ZrHf2Sc3N6 in C2/m, neutral Sc on the Hf site, supercell size: 36 atoms, reference: pure elements / PET-OMat-S (machine-learned potential) / formation energy -0.33 eV
MnP-type NiSi in Pnma, (001) surface, 5.5 Å film / r²SCAN / work function 4.35 eV; vs measured: NiSi (Pnma): work function = 4.82 eV
NiAs-type AlAs, As-site S, 1 in every 18 substituted / PBEsol (remark: doubtful) / density of states within about 0.4 eV of the Fermi level 0.170 states/eV per atom
CdPb2S3(100) surface in Imm2, 10.6 Å thick layer / r²SCAN / computed smallest direct gap 0.672 eV
Ir2Zr2SiGe in Pmn2_1 / HSE06 / bulk modulus 213 GPa
Ga5N2P3 in Imm2 / HSE06 / volume 16.3 Å³/atom
Ag2FeLa5, slab model of the (010) surface, thickness t ≈ 12 Å (ordered-cell indices), Y substitution at the outermost La sites / HSE12s / computed band gap 0.00 eV
PtRhW(110) surface in I4mm, 7.8 Å thick layer / vdW-DF2 / density of states within about 0.2 eV of the Fermi level 1.008 states/eV per atom